DFT results

Q: What does r2SCAN meta-GGA give for tetragonal ZnScY2 (110) [P4mm, tetragonal] (12.1 Å film)?
A: The electronic density of states near the Fermi level (within about 0.2 eV) is 1.393 states/eV per atom.

Task: estimate the r2SCAN meta-GGA result for Hf6MoAl [I4/mmm].
Answer: formation energy from the elements -0.12 eV per atom

Q: What does r2SCAN meta-GGA give for monoclinic Ti6ZrGe4 [C2/m, monoclinic]?
A: The a is 9.455 Å, the lattice constant b is 5.460 Å and the lattice constant c is 7.721 Å.

Task: estimate the revTPSS result for a Sn-for-Y substitution in rhombohedral InYSe2 [R-3m, rhombohedral] (1 in 7) (remark: doubtful: it includes the strain energy of another functional's geometry).
Answer: ΔE_sub 4.04 eV

Task: estimate the r²SCAN+rVV10 result for Sr3Cu2Ge3 [Cmcm].
Answer: electronic density of states near the Fermi level (within about 0.4 eV) 0.476 states/eV per atom

Task: estimate the r²SCAN+rVV10 result for Rb substituting for Ba (6-fold site) in Ba3MoO6 [P21/c] (1 in 12).
Answer: net μ_spin per cell 1 μ_B and maximum local spin moment 0.381 μ_B

Task: estimate the PET-OMAD-S+D3(BJ) (machine-learned potential) result for triclinic H3CdSI3 [P1, triclinic].
Answer: incompressibility 12 GPa

Q: What does r2SCAN meta-GGA give for monoclinic CdTlRbSe2 (010) [C2/m, monoclinic] (4.4 Å film)?
A: The E_vac − E_CBM is 1.66 eV.